WMoS4 in P-6m2, -2% uniaxial strain along [11-20] by PBE+D3(BJ) => cell parameter a 3.145 Å, unit-cell parameter c 12.13 Å, ρ 6.600 g/cm3, ⟨d_NN⟩ 2.393 Å, minimum first-shell coordination distance d_min of W 2.397 Å, maximum distance from W to its first-shell neighbors 2.412 Å
N1 Zr2 in P42/mnm, uniaxially strained by +1.2% along [001] by r2SCAN => cell parameter a 5.401 Å, unit-cell parameter c 3.344 Å, ρ 6.689 g/cm3, ⟨d_NN⟩ 2.263 Å, minimum first-shell coordination distance d_min of N 2.263 Å, maximum distance from N to its first-shell neighbors 2.284 Å
Ge2 Si1 in Pmn21 by LDA => cell parameter a 3.922 Å, unit-cell parameter b 11.78 Å, unit-cell parameter c 5.531 Å, ρ 4.508 g/cm3, ⟨d_NN⟩ 2.389 Å, minimum first-shell coordination distance d_min of Ge 2.379 Å
Cr1 Er1 O6 Te1 in P-31c by PBE+U => cell parameter a 5.176 Å, unit-cell parameter c 9.698 Å